DFT (PBEsol) predicts that a Ge substitutional on Al (GeAl) (next to 2 P and 2 Sb) in Al₃P₂Sb (I-4m2) (sublattice concentration 1/15) has a substitution energy of 1.4 eV.

SevenNet-0 (machine-learned potential) predicts that Ni substituting for Cu (next to 1 Co, 1 Cu and 6 Sn) in CoAu2Cu3Sn6 (P3m1) (1 in 9) has a substitution energy of -0.5 eV.

PET-OMAD-S (machine-learned potential) predicts that Cd substituting for Al (next to 6 Ni) in ZrNiCuAl (P-3m1) (1 in 8) has a substitution energy of 1.4 eV.

vdW-DF-cx gives a Zn substitutional on In (ZnIn) (12-fold site) in YAgIn₅ (P4/mmm) (sublattice concentration 1/20) (remark: doubtful: it includes the strain energy of another functional's geometry) a substitution energy of 0.1 eV.

MACE-MPA-0 (machine-learned potential) predicts that a Cd substitutional on Au (CdAu) (site 1 of 3) in Au₅Cu₃ (Cmmm) (sublattice concentration 1/20) has a substitution energy of -0.2 eV.

DFT (PBEsol) gives a Ge substitutional on Sb (GeSb) in α-MgAgSb (sublattice concentration 1/8) a substitution energy of 0.5 eV.

hybrid DFT (HSE06) predicts that an O substitutional on N (ON) (site 1 of 3) in HfTi₅N₅ (P-1) (sublattice concentration 1/15) has a substitution energy of -1.4 eV.

DFT (PBEsol) gives a Si substitutional on Se (SiSe) (3-fold site) in Bi₂Se₃O₁₀ (C2/c) (sublattice concentration 1/6) a substitution energy of -4.7 eV.

PET-MAD-S 1.6 (machine-learned potential) predicts that substitutional Pb (Pb_V) in bcc V (sublattice concentration 1/54) has a substitution energy of 0.4 eV.

r²SCAN+rVV10 predicts that a Nb substitutional on Ta (NbTa) in TiTaCo₂Al₄ (Pmm2) (sublattice concentration 1/4) has a substitution energy of -0.2 eV.

vdW-DF2 predicts that an As substitutional on Si (AsSi) (site 3 of 5) in Si₅C (P2/m) (sublattice concentration 1/20) (remark: doubtful: it includes the strain energy of another functional's geometry) has a substitution energy of 0.3 eV.

DFT (PBEsol) predicts that Te substituting for P (next to 4 Al) in In2Al3P2As3 (Cm) (1 in 6) has a substitution energy of 1.0 eV.

hybrid DFT (HSE06) gives Cl substituting for Te in Pd7SnP2Te2 (I4/mmm) (1 in 4) a substitution energy of 0.3 eV.

hybrid DFT (HSE06) predicts that a P substitutional on O (PO) (site 1 of 4) in Hf₃SnO₈ (P2) (sublattice concentration 1/16) (remark: doubtful) has a substitution energy of 8.7 eV.

MACE-MPA-0 (machine-learned potential) predicts that a Mn substitutional on Si (MnSi) in CsCl-type CoSi (Pm-3m) (sublattice concentration 1/16) has a substitution energy of -0.9 eV.

SG4 gives a Zr substitutional on Ca (ZrCa) in CaRuZn (C2/m) (sublattice concentration 1/12) (remark: doubtful: it includes the strain energy of another functional's geometry) a substitution energy of -0.3 eV.

r²SCAN+SOC gives Ti substituting for Sc (site 3 of 4) in YSc4InN6 (P3m1) (1 in 12) a substitution energy of 0.6 eV.

PET-OMat-S (machine-learned potential) gives a Ta substitutional on Zr (TaZr) in ordered Hf₀.₇₅Zr₀.₂₅S₁.₇₅Te₀.₂₅ (P3m1) (sublattice concentration 1/4) (remark: doubtful: it includes the strain energy of another functional's geometry) a substitution energy of 1.5 eV.

hybrid DFT (HSE06) gives a Sb substitutional on Pd (SbPd) in Pd₃In₇ (Im-3m) (sublattice concentration 1/12) (remark: doubtful) a substitution energy of 2.9 eV.

vdW-DF-cx predicts that Pb substituting for Ga in Li2InGaSe4 (I-4) (1 in 5) (remark: doubtful: it includes the strain energy of another functional's geometry) has a substitution energy of 1.5 eV.

MACE-MPA-0 (machine-learned potential) gives Si substituting for O in IrO2 (Pa-3) (1 in 32) a substitution energy of 2.5 eV.

DFT (r2SCAN) predicts that a Pb substitutional on Mg (PbMg) in Ca₂MgCu₂ (P-3m1) (sublattice concentration 1/6) has a substitution energy of -0.1 eV.

hybrid DFT (HSE06) predicts that a Cd substitutional on Mg (CdMg) in MgLa₂Y (C2/m) (sublattice concentration 1/8) has a substitution energy of -0.5 eV.

DFT (PBEsol) predicts that Ca substituting for Mg (10-fold site) in BaMg8Al4 (I4/mmm) (1 in 32) has a substitution energy of 0.2 eV.

DFT (r2SCAN) gives Cd substituting for Ca (16-fold site) in Ca3PdZn8 (C2/m) (1 in 9) a substitution energy of 0.5 eV.

PET-OMat-S (machine-learned potential) gives Hf substituting for Zr in Zr6C2N (P-31m) (1 in 18) a substitution energy of -0.1 eV.

MACE-MPA-0 (machine-learned potential) predicts that a Sn substitutional on As (SnAs) in HfCo₄As₂ (P4₂/mnm) (sublattice concentration 1/8) has a substitution energy of 1.5 eV.

r²SCAN+rVV10 predicts that N substituting for Se (next to 1 Ta and 2 W) in Ta2NbWSe8 (Pmm2) (1 in 16) has a substitution energy of 1.0 eV.

MACE-MPA-0 (machine-learned potential) gives Zn substituting for Ga (site 2 of 2) in In3Ga2As4Sb (R3m) (1 in 8) a substitution energy of 0.0 eV.

r²SCAN+D3(BJ)-ATM gives a Sb substitutional on Hg (SbHg) in Li₂HgBr₄ (P-42m) (sublattice concentration 1/4) a substitution energy of 1.9 eV.

SevenNet-l3i5 (machine-learned potential) predicts that S substituting for N (site 3 of 3) in B3N2P (C222) (1 in 8) (remark: doubtful: it relaxed to a cell whose proportions differ from the given one's by over 8%) has a substitution energy of 2.4 eV.

DFT (PBEsol) predicts that a P substitutional on C (PC) (site 3 of 3) in TaNb₅C₆ (P-3m1) (sublattice concentration 1/24) has a substitution energy of 1.2 eV.